Calculated properties

- MnMoN (I-4m2): DFT (r2SCAN) (remark: doubtful: it includes the strain energy of another functional's geometry) E_f -0.35 eV/atom